Simulation summary

We ran r2SCAN+rVV10 on a surface O atom (bonded to H and 2 Hf, and to Hf of the adsorbate; donating an H bond to O; 2.5 Å below the adsorbate-free surface's top heavy atom) beside intact adsorbed HfF4 on amorphous HfO2 with 6.7 OH per nm² (coverage 0.84 per nm²) (remark: one small patch, and a learned potential made the glass) and found that its bond length d(O-H) is 1.03 Å, its shortest O–Hf bond length is 2.11 Å, its length of the longest oxygen–hafnium bond is 2.33 Å, its O–Hf(ads) bond length is 2.34 Å and its donated H-bond length (H···O) is 1.45 Å.

We ran ωB97M-V//ωB97X-D3(BJ) on the gas-phase dissociation AlMe(nPr) → Al(nPr) + CH3 (remark: not checked against measurements) and found that its energy required to break the bond at T = 0 K is 1.82 eV.

When interstitial O in amorphous In-Ga-Zn oxide (In:Ga:Zn = 4:1:1) (at a site where it rests at charge 0 as a peroxide ion, with O bonded to Zn at 2.01 Å, In at 2.21 Å, In at 2.65 Å, and O bonded to In at 2.20 Å, In at 2.26 Å) is calculated with HISS (remark: a learned potential made the glass; not checked against measurements, and a related check on crystals missed; a single hole may be bound too weakly; one site in one model; includes a lasting rearrangement of the glass), the charge-state transition level (0/-1) under the CBM is 0.19 eV, the charge-state transition level (-1/-2) under the CBM is 1.21 eV, the charge-state transition level (0/-1) referenced to the VBM is 3.02 eV and the charge-state transition level (-1/-2) referenced to the VBM is 2.00 eV.

We ran ωB97X-D3(BJ) on gaseous Pt(MeCp)(CH3)2(OOH) and found that its net dipole moment is 3.27 D.